Simulation summary

AM05 run on KTlSn2Br6 in R3, rhombohedral finished: calculated min. direct gap = 2.321 eV
HSE06 hybrid DFT run on AlInSbBi in Pmm2, -2.4% biaxial strain in the (010) plane, other dimensions held finished: calculated min. direct gap = 0.422 eV
DD-RSH-CAM run on AlGa4PAs4 in R3m, rhombohedral, at 2 GPa finished: calculated min. direct gap = 1.899 eV
r2SCANh+SOC run on Ba2CuAgCd2S5 in Cm, monoclinic, +0.75% biaxial strain in the (001) plane finished: calculated min. direct gap = 1.972 eV, energy difference ΔE with respect to the unstrained lattice = 0.799 meV atom⁻¹, average in-plane stress (tensile positive) = 0.709 GPa